First-principles data

When rock-salt AlN co-doped with 4.17 at.% Li and 4.17 at.% Ta (cation basis) (zero external stress, random alloy modelled by one Al$_{44}$Li$_{2}$Ta$_{2}$N$_{48}$ SQS) is calculated with HSE06 on r2SCAN+rVV10 geometries (remark: this method missed its lab check), the theoretical band gap (counting any defect levels) is 3.01 eV.
We ran HSE06 on r2SCAN+rVV10 geometries on polar Pca2₁ Hf$_{0.5}$Zr$_{0.5}$O$_{2}$ containing Ho on 12.5% of cation sites together with compensating O-site vacancies on 3.12% of O sites (σ = 0, Hf$_{14}$Zr$_{14}$Ho$_{4}$O$_{62}$ SQS (one configuration), homogeneous P reversal through Pbcm, O anions traversing the metal planes) (remark: 4f levels left out) and found that its theoretical band gap (at the transition state) is 4.80 eV.
When polar Pca2₁ HfO$_{2}$ containing Y on 12.5% of cation sites together with compensating O-site vacancies on 3.12% of O sites (film orientation (001), biaxial strain -2%, one Hf$_{28}$Y$_{4}$O$_{62}$ SQS, switching path: uniform, via Pbcm, oxygen through the cation planes) is calculated with HSE06 on r2SCAN+rVV10 geometries, the theoretical band gap (at the transition state) is 4.46 eV.
When oxygen-deficient ferroelectric o-phase HfO$_{2}$ (Pca2_1), uncompensated, O-site vacancy fraction 1.56% ((001) film at 0% biaxial strain, Hf32O63 cell, lowest unconstrained path found for polarization reversal in 32 formula units) is calculated with HSE06 on r2SCAN+rVV10 geometries, the theoretical band gap (at the transition state) is 2.94 eV.
When a bilayer of MoSSe (Se-Mo-S from the bottom) on MoSSe (S-Mo-Se from the bottom) in AbA BcB stacking (under a vertical pressure of 2 GPa, sites lettered from the bottom, anions in capitals) is calculated with HSE06 on r2SCAN+rVV10 geometries (remark: not checked against measurements), the theoretical band gap is 1.72 eV.
When vacancy-compensated La-doped ZrO$_{2}$ in the antipolar Pbca structure, 12.5% La on cation sites, 3.12% V_O on O sites (film constrained in plane to the (001) net of the polar phase, biaxially strained by +2%, own lowest-energy orientation, alloy modeled by one Zr$_{28}$La$_{4}$O$_{62}$ SQS) is calculated with r2SCAN+rVV10 (remark: not checked against measurements), the theoretical band gap (counting any defect levels) is 4.15 eV.
We ran DFT-PBEsol on antipolar orthorhombic (Pbca) HfO2 with Gd on 6.25% of the cation sites and compensating vacancies on 1.56% of the O sites (clamped to the polar phase's (111) plane at -2% biaxial strain, in its own lowest orientation, one quasi-random Hf30Gd2O63 cell) (remark: not checked against measurements; 4f levels left out) and found that its theoretical band gap (counting any defect levels) is 3.94 eV.
We ran HSE06 on r2SCAN+rVV10 geometries on the nonpolar orthorhombic Pbcn polymorph of HfO$_{2}$ at an Ti cation fraction of 12.5% (film constrained in plane to the (001) net of the polar phase, biaxially strained by -2%, own lowest-energy orientation, alloy modeled by one Hf$_{28}$Ti$_{4}$O$_{64}$ SQS) (remark: not checked against measurements) and found that its theoretical band gap (counting any defect levels) is 5.08 eV.
We ran DFT (LDA) on monoclinic ZrO$_{2}$, space group P21/c, with Sr on 3.12% and Nb on 6.25% of cation sites (zero external stress, random alloy modelled by one Zr$_{29}$Nb$_{2}$SrO$_{64}$ SQS) (remark: not checked against measurements) and found that its theoretical band gap (counting any defect levels) is 3.14 eV.
We ran r2SCAN+rVV10 on polar Pca2₁ Hf$_{0.5}$Zr$_{0.5}$O$_{2}$ containing Gd on 12.5% of cation sites together with compensating O-site vacancies on 3.12% of O sites (film constrained in plane to the (001) net of the polar phase, biaxially strained by 0%, own lowest-energy orientation, alloy modeled by one Hf$_{14}$Zr$_{14}$Gd$_{4}$O$_{62}$ SQS) (remark: not checked against measurements; 4f levels left out) and found that its theoretical band gap (counting any defect levels) is 4.16 eV.
When polar Pca2₁ HfO$_{2}$ containing Sc on 12.5% of cation sites together with compensating O-site vacancies on 3.12% of O sites ((111) film, biaxial strain ε = 0%, one Hf$_{28}$Sc$_{4}$O$_{62}$ quasirandom cell, lowest-lying unconstrained +P to −P path found, 32 f.u.) is calculated with HSE06 on r2SCAN+rVV10 geometries, the theoretical band gap (at the transition state) is 5.90 eV.
We ran HSE06 on r2SCAN+rVV10 geometries on wurtzite AlN with P on 2.08% of the anion sites (stress-free, Al48PN47 cell, lowest unconstrained path found for polarization reversal in 48 formula units) and found that its theoretical band gap (at the transition state) is 4.39 eV.